{"formula": "unsupported (111) nanosheet comprising 6 cationic layers of m-Hf0.5Zr0.5O2 (P21/c)", "case": "Hf and Zr in alternate planes, bare, doped with 1 Ge for Hf per 49 Å² cell, dopants in the outermost cation layer", "xc": "PBEsol on r2SCAN+rVV10 geometries", "remark": "the same calculation in r2SCAN+rVV10 missed its lab check; includes a lasting rearrangement of the host", "segregation energy of Ge from the film's middle, negative if favorable [eV per Ge]": -0.906}
{"formula": "freestanding (111)-oriented ZrO2 thin film 6 cation layers thick, cut from the ferroelectric orthorhombic Pca2_1 phase", "case": "polar axis c, with 1 × (OH⁻ added on the positive face and H⁺ added on the negative face), doped with 1 Ge for Zr per 46 Å² cell, dopants in the outermost cation layer at the polarization's positive face", "xc": "PBEsol on r2SCAN+rVV10 geometries", "remark": "the same calculation in r2SCAN+rVV10 missed its lab check", "segregation energy of Ge from the film's middle, negative if favorable [eV per Ge]": -0.626}